Formula; Symmetry; System; Theory; Remark; Result
Mg3HgS4; Cmmm, no. 65; -; r²SCAN; -; "a-axis length 7.487 angstrom; b 10.64 angstrom; lattice constant c 3.750 angstrom"
TaSn3S6Se2; Pm, no. 6; 2D sheet, 1L; optB86b-vdW; doubtful; work function φ 5.5 eV